Calculated properties

Formula & Case & Method & Remark & Result \\
\hline
OH-terminated amorphous Al$_{2}$O$_{3}$ (7.2 OH nm⁻²) & inhibitor layer of 1,2-ethanedithiol (bound by ethanedithiol + OH* → C2H5S2* + H2O), slab cell with a surface area of 1.11 nm² & ωB97M-V//r2SCAN+rVV10 & r2SCAN+rVV10 missed its lab check on layers' densities and losses; one patch of a glass that a learned potential made; the full layer is unfavourable at 200 °C and 100 Pa; the slab has a lower form & maximum coverage before sites run out or added molecules gain over 0.5 eV less than the first 2.7 molecules per nm² \\
wurtzite GaN doped with 41.7% Gd on the cation sites & zero stress, one Ga$_{28}$Gd$_{20}$N$_{48}$ special quasirandom structure (SQS) & DFT (LDA) & not checked against measurements & static relative permittivity ε$_{r}$ normal to c at constant strain 12.82; low-frequency dielectric constant for E ∥ c, clamped cell 15.48 \\